ordered InTe₀.₂₅S₀.₇₅, freestanding sheet
functional: HSEsol
computed smallest direct gap: 2.695 eV